DD-PBE0 on HSE06 geometries predicts that B on Al's site next to a vacancy of Al in wurtzite AlN (P63mc) (charge 0, spin 3/2, about C1 symmetry, nucleus: N with 3 Al at 1.85 Å, 3.42 Å from the atom with the most spin) has an isotropic part of the nitrogen-14 hyperfine tensor of 9.61 MHz, a ¹⁴N anisotropic hyperfine constant b (A∥ = a + 2b) of 7.31 MHz, a ¹⁴N quadrupole coupling constant e²qQ/h of 2.95 MHz and a Voronoi atomic spin population ρ of 0.467 electrons. r²SCAN+rVV10 gives a 4-atom Sb cluster on the bare GaN(10-10) surface (without surface reaction) (remark: this method missed its lab check) an energy of the heaped or upright form less the flat-lying form of 0.90 eV. LC-ωPBE-D3(BJ)/SMD//B3LYP-D4 gives the aqueous reaction HF + SiH3Br → HBr + SiH3F (undissociated molecules at 1 mol/L in pure water, no explicit solvent) (remark: checked against only a few measurements; the continuum hydrates HF too weakly) a reaction free energy at 25 °C of -24.2 kJ/mol. scalar-relativistic r²SCAN gives the H + Au system (two neutral atoms in free space) (spin-polarized (unrestricted), lowest state found) a number of spin-up minus spin-down electrons with the atoms 1.3 Å apart of 0.00. PW6B95-D3(BJ)//ωB97X-D3(BJ) predicts that the gas-phase formation of SiCl$_{3}$CH$_{2}$CH$_{3}$ and AlH(C$_{2}$H$_{5}$)$_{2}$ from SiHCl$_{3}$ and Al(C$_{2}$H$_{5}$)$_{3}$ via ligand exchange (remark: not checked against measurements) has a H(TS) − H(separated reactants) at 298 K on the singlet (S = 0) surface of 56.7 kJ/mol. PBE0-D3(BJ)//ωB97X-D3(BJ) gives gaseous HfHF2⁻ (singlet, anion of: difluorohydridohafnium) an electronic energy difference (triplet minus singlet) of 0.41 eV. r²SCAN ΔSCF on r²SCAN+rVV10 geometries gives a C atom (in C7H5CoO2; bonded to H, 2 C and Co; one of 5 alike) of reacted CoCp(CO)2 (inserted into a surface Si-O bond) on dried amorphous SiO2, with strained, exposed Si and 1.4 free OH per nm² (coverage 0.69 per nm²) (remark: not checked against measurements; one small patch, and a learned potential made the glass; the surface is metastable, as it has a lower form; other products may be lower) a core-level C 1s binding-energy shift (relative to C bonded to H, 2 C and Co in gaseous CoCp(CO)2) of 0.17 eV, an initial-state part of the C 1s shift (relative to C bonded to H, 2 C and Co in gaseous CoCp(CO)2) of 0.94 eV and a final-state (screening) part of the C 1s shift (relative to C bonded to H, 2 C and Co in gaseous CoCp(CO)2) of -0.77 eV. r²SCAN ΔSCF on r²SCAN+rVV10 geometries predicts that a C atom (bonded to 3 H and C; C-C 1.52 Å) of intact adsorbed Ru(EtCp)2 on clean Ir(111) surface (adsorbate coverage of 0.98 per nm²) (remark: not checked against measurements; partly dissociated, with a bond stretched by over 18%; at best metastable, as a reacted form is lower; the hole is probably overscreened in this small cell) has a core-level C 1s binding-energy shift (relative to C bonded to 3 H and C in gaseous Ru(EtCp)2, after adding the adsorbate-free surface's work function) of -0.07 eV and a final-state (screening) part of the C 1s shift (relative to C bonded to 3 H and C in gaseous Ru(EtCp)2, after adding the adsorbate-free surface's work function) of -1.59 eV. rev-vdW-DF2//r²SCAN+rVV10 gives the reaction Ru(PhEt)(Et-chd) → Ru(PhEt)* + Et-chd* (Ru(PhEt)(Et-chd) = (1-ethyl-1,4-cyclohexadiene)(ethylbenzene)ruthenium) on TiN(100) (clean surface) (1.16 nm² supercell) (remark: r2SCAN+rVV10 missed its lab check on barriers; a lower path may exist; crowded by its periodic images; other bonds change too; the saddle may be that of another motion) an energy of the transition state with respect to the separated reactants of 0.39 eV. HSE06 on r²SCAN geometries predicts that an O atom (neighbours Zn at 1.94 Å (which has 4 O), Zn at 1.96 Å (4 O), Zn at 2.04 Å (4 O), Zn at 2.05 Å (4 O); H at 2.23 Å; 2.23 Å from the defect) at interstitial H (charge 0; as H on metal; nearest metals Zn at 1.7 Å, In at 2.1 Å, Zn at 2.4 Å, Zn at 2.9 Å and In at 3.0 Å) in amorphous In-Zn oxide (In:Zn = 1:1) (remark: a learned potential made the glass; the structure isn't a minimum in HSE06; this form is never the stable one in HSE06) has a ¹⁷O isotropic hfcc of -48.7 MHz, a smallest-magnitude principal value of the ¹⁷O hyperfine tensor of -24.9 MHz, a principal value of A(¹⁷O) with the second-largest magnitude of -25.0 MHz and a ¹⁷O hyperfine tensor eigenvalue of greatest magnitude of -96.1 MHz. a collision-limit estimate on CCSD(T)//PBE0-D3(BJ) gives the gas-phase reaction Fe(CO)4(N2) → Fe(CO)4 + N2 (remark: not checked against measurements; a ground state's spin is unsure; the program warned about an electronic state; a large T1 diagnostic) a log10 of an upper bound on the high-pressure rate constant in s⁻¹ at 200 °C of 9.7, a log10 of an upper bound on the high-pressure rate constant in s⁻¹ at 300 °C of 11.2 and a log10 of an upper bound on the high-pressure rate constant in s⁻¹ at 400 °C of 12.3. r²SCAN on r²SCAN+rVV10 geometries predicts that a Cl atom (bonded to Si) of intact adsorbed SiCl4 on bare (0001)-oriented β-Si$_{3}$N$_{4}$ surface (adsorbate coverage of 0.67 per nm²) (remark: the surface is metastable, as it has a lower form; at best metastable, as a reacted form is lower) has a Cl Bader charge (ground state) of -0.69 e. harmonic transition-state theory on optB88-vdW//rev-vdW-DF2 gives the reaction Ti(Cp)* → Ti* + (Cp)* on Si/Ti-terminated C54-TiSi2(131) (axes a < b < c) (remark: the same calculation in rev-vdW-DF2 missed its lab check on barriers; a much lower path may exist) a log10 of the forward rate coefficient in s⁻¹ at 200 °C of -4.4, a log10 of the forward rate coefficient in s⁻¹ at 300 °C of -1.3, a log10 of the forward rate coefficient in s⁻¹ at 400 °C of 0.9 and a common logarithm of the rate constant of the back reaction in s⁻¹ per site, at 300 °C and unit coverages of 5.1. DFT-HSE06 gives a Mg atom occupying a Hf lattice site (Mg$_{Hf}$) in HfZrO$_{4}$ (Pc) (polar orthorhombic phase, Hf and Zr in alternate (001) planes, charge -1, spin 1/2, about C1 symmetry, nucleus: Mg with 6 O at 2.10 to 2.21 Å, part of the defect, 2.11 Å from the atom with the most spin) a ²⁵Mg nuclear quadrupole coupling constant of 4.70 MHz, an electric field gradient asymmetry parameter of 0.83, a Voronoi atomic spin population ρ of -0.005 electrons, a l = 0 projected spin population in the atom's PAW sphere of -0.001 electrons and a site-projected net spin of p character (PAW sphere) of -0.001 electrons. r²SCAN+rVV10//rev-vdW-DF2 predicts that the reaction Rh(hfac)(CO)2* + O* → Rh(CO)2* + CF3C(O)2CHC(CF3)O* on Rh(111) (hfac: hexafluoroacetylacetonate) (remark: the same calculation in rev-vdW-DF2 missed its lab check; the saddle is only one stage's, and another may be higher; DFT didn't follow the whole path; the slab's lower magnetic state isn't used) has a transition-state energy relative to the separately adsorbed reactants of 1.33 eV. ωB97X-D3(BJ) gives gaseous SiCl3(OCH2CF3) (name: trichloro(2,2,2-trifluoroethoxy)silane) a shortest centre–ligand Si–Cl bond distance of 2.008 angstrom, a center-to-ligand d$_{max}$(Si–Cl) of 2.026 angstrom, a silicon–oxygen distance of 1.618 angstrom, a minimum Cl-Si-Cl angle of 108 °, a θ$_{max}$(Cl–Si–Cl) of 111 ° and a minimum Cl-Si-O angle of 108 °. r²SCAN+rVV10 predicts that a C atom (bonded to 2 H, O and C) of intact adsorbed EtOH on bare monoclinic HfO2(-111) (coverage 0.76 per nm²) has a length of the C–H bond of 1.09 angstrom, a length of the C–O bond of 1.43 angstrom, an internuclear distance of the carbon-carbon bond of 1.51 angstrom and a z − z(top heavy atom of the adsorbate-free surface) of 1.9 angstrom. DFT-r2SCAN predicts that an O atom (bonded to 2 In and 1 Ga; 3.88 Å from the defect) at interstitial H (charge -1; as H on metal; nearest metals In at 1.8 Å, In at 1.9 Å, Zn at 2.8 Å, Zn at 3.0 Å and Zn at 3.3 Å) in low-density amorphous InGaZnO$_{4}$ (5.24 g/cm³) (remark: not checked against measurements; a learned potential made the glass; usually not the lowest form at this charge; includes a lasting rearrangement of the glass; without the cell's charged background, about 0.2 eV higher per unit of positive charge; with the core hole its sign may differ) has an O 1s BE shift (initial state only) vs. mean O BE of the defect-free film of -0.43 eV and an initial-state contribution to the O 1s binding energy shift, referenced to the same atom with no defect present of 0.30 eV. scalar-relativistic Hartree-Fock predicts that the K + Cr system (two neutral atoms in free space) (lowest-energy state found, zero impact parameter, as a function of c.m. collision energy) (remark: not checked against measurements) has a minimum approach distance at an energy of 1 eV of 2.513 angstrom, a minimum approach distance at an energy of 3 eV of 2.047 angstrom, a minimum approach distance at an energy of 10 eV of 1.617 angstrom, a minimum approach distance at an energy of 30 eV of 1.285 angstrom, a minimum approach distance at an energy of 100 eV of 0.951 angstrom and a minimum approach distance at an energy of 300 eV of 0.708 angstrom. DFT-PBEsol gives CaHfO$_{3}$ crystallized in a perovskite lattice ((111)-oriented film under 0% biaxial strain, space group P21/c) (remark: not checked against measurements) a calculated bandgap energy of 4.36 eV. ωB97M-V//ωB97X-D3(BJ) gives the gas-phase dissociative ionization e⁻ + HfEt(NMe2)2 → Hf(NMe2)2 + C2H5⁺ + 2 e⁻ (remark: not checked against measurements) a 0 K thermochemical limit for the reaction of 10.64 eV. scalar-relativistic CCSD(T) gives the Mg + Rh system (two neutral atoms in free space) (lowest-energy state found, zero impact parameter, as a function of c.m. collision energy) (remark: not checked against measurements) a minimum approach distance at an energy of 1 eV of 1.813 angstrom, a minimum approach distance at an energy of 3 eV of 1.691 angstrom, a minimum approach distance at an energy of 10 eV of 1.478 angstrom, a minimum approach distance at an energy of 30 eV of 1.238 angstrom, a minimum approach distance at an energy of 100 eV of 0.977 angstrom and a minimum approach distance at an energy of 300 eV of 0.736 angstrom. r²SCAN-D4//ωB97X-D3(BJ) gives the gas-phase dissociation InMe2(nBu) → InMe2 + nBu (remark: not checked against measurements) a 0 K bond dissociation energy of 2.25 eV. ωB97M-V without VV10//ωB97X-D3(BJ) predicts that gaseous B(SiH3)Cl2 (name: dichloro(silyl)borane) (remark: not checked against measurements) has an isotropic static electronic polarizability of 10.7 Å3.